Calculated properties

Task: estimate the PBEsol result for HgMoTa2 (No. 225) (P = 4 GPa).
Answer: lattice parameter a 6.501 angstrom, ρ_calc 15.92 g cm⁻³, mean NN distance 2.815 angstrom, shortest Ta–X distance (X in the first shell) 2.815 angstrom, distance from Ta to its farthest first-shell neighbor 2.815 angstrom and relative volume change -1.797 %

Q: What does PBE+U give for FeO4RbTi (No. 44)?
A: The lattice parameter a is 5.919 angstrom, the length of lattice vector b is 9.021 angstrom and the unit-cell parameter c is 10.39 angstrom.

Task: estimate the r2SCAN result for AlCuNbRu (No. 47) ((001) in-plane biaxial strain of +2.4%).
Answer: lattice parameter a 3.171 angstrom, length of lattice vector b 4.351 angstrom, unit-cell parameter c 4.331 angstrom, ρ_calc 7.905 g cm⁻³, mean NN distance 2.684 angstrom and shortest Al–X distance (X in the first shell) 2.684 angstrom

Q: What does PBEsol give for ordered In0.5Al0.5N (No. 160) (P = 6 GPa)?
A: The lattice parameter a is 3.260 angstrom, the unit-cell parameter c is 16.23 angstrom, the ρ_calc is 5.661 g cm⁻³, the mean NN distance is 1.930 angstrom, the shortest N–X distance (X in the first shell) is 1.842 angstrom and the distance from N to its farthest first-shell neighbor is 2.147 angstrom.